{"formula": "zinc-blende gallium(III) arsenide", "sg": "F-43m, cubic", "case": "Ga–N complex (Ga(As)–N(As)), charge -2, Cs symmetry, local vibrational mode: the 3rd highest of 3", "xc": "r2SCAN", "vibrational frequency in the harmonic approximation [cm-1]": 410, "vibrational wavenumber in the harmonic approximation using a cell with 64 sites and a single k point [cm-1]": 412, "harmonic wavenumber after ¹⁴N → ¹⁵N isotopic substitution at the defect N atom [cm-1]": 397}
{"formula": "α-cristobalite SiO2(101) slab bearing 4.9 single silanols (≡Si-OH) per square nanometer of surface", "case": "band of the Ru-C stretch of CH bonded to two C and Ru (mixed with the skeletal bend at CH bonded to two C and Ru; one mode per cell) at the reacting site after the step Ru(chd)(CO)3 → Ru(chd)(CO)2* + CO (chd = 1,3-cyclohexadiene), cell area 1.6 nm²", "xc": "rev-vdW-DF2", "remark": "such values missed their lab check in r2SCAN+rVV10; the product may have lower forms; less sure, as it couples to atoms that were held", "vibrational frequency in the harmonic approximation [cm-1]": 426}